DFT results

TaSi2(10-12) slab with one Ni atom substituted at the Ta site 0.8 Å below its Si-terminated surface / rev-vdW-DF2 / height of Ni above the clean surface's top atoms -1.15 Å / displacement of Ni from the lattice site 0.37 Å / distance from Ni to the nearest Si 2.29 Å / Bader charge of Ni -0.33 e / largest displacement of a host atom 0.74 Å
Ni in place of one Si atom 2.1 Å below the Sc-terminated ScSi(010) surface, axes c < a < b / rev-vdW-DF2 / height of Ni above the clean surface's top atoms -1.88 Å / displacement of Ni from the lattice site 0.19 Å / distance from Ni to the nearest Si 2.34 Å / distance from Ni to the nearest Sc 2.69 Å / Bader charge of Ni -1.57 e / largest displacement of a host atom 0.11 Å
single nickel solute atom on a substitutional site 4.7 Å below the (111) surface of aluminum / rev-vdW-DF2 / height of Ni above the clean surface's top atoms -4.83 Å / displacement of Ni from the lattice site 0.13 Å / distance from Ni to the nearest Al 2.74 Å / Bader charge of Ni -0.95 e / largest displacement of a host atom 0.22 Å
Ni in place of one Nb atom 1.2 Å below the Si-terminated NbSi2(10-12) surface / rev-vdW-DF2 / height of Ni above the clean surface's top atoms -1.56 Å / displacement of Ni from the lattice site 0.45 Å / distance from Ni to the nearest Si 2.39 Å / distance from Ni to the nearest Nb 2.86 Å / Bader charge of Ni -0.37 e / largest displacement of a host atom 0.73 Å
one Ni atom replacing one Si atom 0.5 Å under the Si-terminated (112) face of MoSi2 in its tetragonal form / rev-vdW-DF2 (remark: metastable, as a structure with a displaced host atom lies lower) / height of Ni above the clean surface's top atoms -0.30 Å / displacement of Ni from the lattice site 0.17 Å / distance from Ni to the nearest Si 2.24 Å / distance from Ni to the nearest Mo 2.71 Å / Bader charge of Ni -0.43 e / largest displacement of a host atom 0.62 Å
single Ni impurity on a lattice site in the uppermost plane of the stepped (211) surface of Rh / rev-vdW-DF2 / height of Ni above the clean surface's top atoms -0.12 Å / displacement of Ni from the lattice site 0.13 Å / distance from Ni to the nearest Rh 2.51 Å / Bader charge of Ni 0.11 e / largest displacement of a host atom 0.02 Å